LDA gives orthorhombic GaAl$_2$As$_3$(100) in #44 (4.1 Å thick film) a CBM depth below vacuum of 3.74 eV.

HSE06@PBE gives rhombohedral KO$_3$Br(11$\bar{2}$0) in #160 (12.1 Å thick film) a CBM depth below vacuum of 1.93 eV.

LDA predicts that an ultrathin sheet of monoclinic Sb₄SSeTe₄ in Cm (1 monolayer) (remark: doubtful) has a CBM depth below vacuum of 4.89 eV.

GGA-PBE predicts that trigonal Na$_2$LiGa$_3$S$_3$Se$_3$(10$\bar{1}$0) in #157 (11.1 Å thick film) (remark: doubtful: the cells may differ in a second way, such as a distortion that only some of them made, so their differences needn't come from the stated change) has a CBM depth below vacuum of 3.91 eV.

HSE06@PBE gives the (010) surface of Ta2O5 in Pmmn (13.0 Å film) a CBM depth below vacuum of 3.93 eV. When Ta2O5 (phase not stated) is measured, the electron affinity is 3.2 eV.

HSE06 predicts that trigonal In$_3$As$_2$Sb(11$\bar{2}$0) in #156 (4.4 Å thick film) has a CBM depth below vacuum of 3.38 eV.

GGA-PBEsol predicts that the (0001) surface of β-Sn3N4 in P63/m (6.9 Å film) has a CBM depth below vacuum of 5.06 eV.

TPSS gives a freestanding sheet of rhombohedral MnBi$_2$Te$_4$ in #166 (2L) a CBM depth below vacuum of 4.02 eV.